First-principles data

Q: What does HSE06-D3(BJ)//r²SCAN+rVV10 give for the etch step (*O)2SiF2 + H2O(g) → (*O)SiF2(OH) + *OH (H2O breaking the Si-O back bond) on a-SiO2, surface OH number density = 4.1 per nm² (initial Si site coordination: 2 F at 1.58/1.58 Å + 2 O at 1.59/1.61 Å, A_cell = 1.45 nm²) (remark: r2SCAN+rVV10 missed its lab check on barriers; one patch of a glass that a learned potential made; one site of one small amorphous model; the reference surface relaxed to a lower form; the surface is metastable, as it has a lower form)?
A: The intrinsic activation energy (relative to the adsorbed reactant) is 0.98 eV, the transition-state energy relative to the separated reactants is 0.62 eV, the reverse reaction barrier is 0.84 eV and the Ea,overall (largest rise from any state to a later one) is 0.98 eV.